According to HSE06 on r2SCAN geometries, an In atom (neighbours O at 2.06, 2.12 and 2.28 Å; nearest metal Ga at 2.80 Å; 1.72 Å from the defect) at an O vacancy with one H 3.0 Å away (charge 0; as a hydroxyl; the missing O was bonded to 1 In and 2 Ga; the metals nearest to the vacant site are Ga at 1.4 Å, In at 1.7 Å, Ga at 1.7 Å, Ga at 3.3 Å and Ga at 3.4 Å) in In-Ga-Zn oxide (amorphous, 1:4:1 metal atomic ratio) (remark: not checked against measurements; a learned potential made the glass; it may ionize in a larger cell; this method's Ga and In couplings were 30 to 70% too small in two measured radicals; the isotropic part lacks core polarization) has an isotropic hyperfine parameter a for In-115 of 4068 MHz, a smallest-magnitude principal value of the ¹¹⁵In hyperfine tensor of 4025 MHz, a principal value of A(¹¹⁵In) with the second-largest magnitude of 4029 MHz and a ¹¹⁵In HFCC (largest-magnitude principal component) of 4151 MHz.
According to HSE06 on r2SCAN geometries, an In atom (neighbours O at 2.13, 2.15, 2.16, 2.17, 2.18 and 2.42 Å; nearest metal Ga at 2.86 Å; 5.12 Å from the defect) at an O vacancy with one H 3.4 Å away (charge 0; as H on metal; the missing O was bonded to 1 Ga and 3 Zn; the metals nearest to the vacant site are Zn at 1.7 Å, Ga at 1.8 Å, Zn at 2.0 Å, In at 3.2 Å and Ga at 3.5 Å) in In-Ga-Zn oxide (amorphous, 3:2:1 metal atomic ratio) (remark: not checked against measurements; a learned potential made the glass; this method's Ga and In couplings were 30 to 70% too small in two measured radicals; the isotropic part lacks core polarization; this form is never the stable one in HSE06) has an isotropic hyperfine parameter a for In-115 of 42.2 MHz, a smallest-magnitude principal value of the ¹¹⁵In hyperfine tensor of 38.5 MHz, a principal value of A(¹¹⁵In) with the second-largest magnitude of 38.9 MHz and a ¹¹⁵In HFCC (largest-magnitude principal component) of 49.3 MHz.
According to r²SCAN, an In atom (neighbours O at 2.04, 2.11, 2.12, 2.14 and 2.28 Å; nearest metal Zn at 3.04 Å; 2.24 Å from the defect) at an O vacancy with one H 2.7 Å away (charge 0; as H on metal; the missing O was bonded to 2 In and 1 Zn; the metals nearest to the vacant site are In at 1.7 Å, Zn at 2.1 Å, In at 2.2 Å, In at 3.1 Å and Zn at 3.7 Å) in amorphous In-Zn-O with In:Zn = 1:1 (remark: not checked against measurements; a learned potential made the glass; this method's Ga and In couplings were 30 to 70% too small in two measured radicals; the isotropic part lacks core polarization; this form is never the stable one in HSE06) has an isotropic hyperfine parameter a for In-115 of 13.9 MHz, a smallest-magnitude principal value of the ¹¹⁵In hyperfine tensor of 6.9 MHz, a principal value of A(¹¹⁵In) with the second-largest magnitude of 8.0 MHz and a ¹¹⁵In HFCC (largest-magnitude principal component) of 26.9 MHz.
At the LAK on r2SCAN geometries level, an In atom (neighbours O at 2.08, 2.12, 2.12, 2.14, 2.21 and 2.54 Å; nearest metal Zn at 3.20 Å; 4.69 Å from the defect) at an O vacancy holding one H (charge 0; as H on metal; the missing O was bonded to 2 In and 1 Zn; nearest metals In at 2.1 Å, In at 2.2 Å, Zn at 2.8 Å, In at 3.5 Å and Zn at 3.7 Å) in amorphous In-Zn oxide (In:Zn = 2:1) (remark: not checked against measurements; a learned potential made the glass; it may ionize in a larger cell; the isotropic part lacks core polarization; this form is never the stable one in HSE06) shows an isotropic hyperfine parameter a for In-115 of 62.4 MHz, a smallest-magnitude principal value of the ¹¹⁵In hyperfine tensor of 60.4 MHz, a principal value of A(¹¹⁵In) with the second-largest magnitude of 60.8 MHz and a ¹¹⁵In HFCC (largest-magnitude principal component) of 66.1 MHz.
At the LAK on r2SCAN geometries level, an In atom (neighbours O at 2.12, 2.17, 2.18, 2.21, 2.22 and 2.32 Å; nearest metal In at 3.27 Å; 5.33 Å from the defect) at an O vacancy holding one H (charge 0; as H on metal; the missing O was bonded to 2 In and 1 Ga; nearest metals In at 2.0 Å, Ga at 2.2 Å, Ga at 2.9 Å, In at 3.3 Å and In at 3.6 Å) in amorphous In-Ga oxide (In:Ga = 3:1) (remark: not checked against measurements; a learned potential made the glass; it may ionize in a larger cell; the isotropic part lacks core polarization; this form is never the stable one in HSE06) shows an isotropic hyperfine parameter a for In-115 of 233 MHz, a smallest-magnitude principal value of the ¹¹⁵In hyperfine tensor of 230 MHz, a principal value of A(¹¹⁵In) with the second-largest magnitude of 230 MHz and a ¹¹⁵In HFCC (largest-magnitude principal component) of 240 MHz.
According to LAK on r2SCAN geometries, an In atom (neighbours O at 2.04, 2.06, 2.11, 2.22 and 2.23 Å; nearest metal Ga at 3.09 Å; 3.73 Å from the defect) at an O vacancy with one H 2.9 Å away (charge 0; as H on metal; the missing O was bonded to 3 In and 1 Zn; the metals nearest to the vacant site are In at 2.1 Å, In at 2.2 Å, Zn at 2.3 Å, In at 2.3 Å and In at 3.6 Å) in In-Ga-Zn oxide (amorphous, 4:1:1 metal atomic ratio) (remark: not checked against measurements; a learned potential made the glass; it may ionize in a larger cell; the isotropic part lacks core polarization; this form is never the stable one in HSE06) has an isotropic hyperfine parameter a for In-115 of 212 MHz, a smallest-magnitude principal value of the ¹¹⁵In hyperfine tensor of 206 MHz, a principal value of A(¹¹⁵In) with the second-largest magnitude of 207 MHz and a ¹¹⁵In HFCC (largest-magnitude principal component) of 223 MHz.